Formula & Case & Functional & Remark & Final-state energy on the reaction path, measured from the unreacted neutral site and isolated H2O [eV] \\
\hline
an O vacancy near the interface of GeO2 on Ge(001) & 1.9 Å into the amorphous GeO2 from interface 1, total charge 0, reaction: Ge-Ge + H2O → Ge-OH + H-Ge & HSE06 & one path at one site in one model; may include a change elsewhere in the stack; the products have a lower arrangement; not checked against measurements & 0.59 \\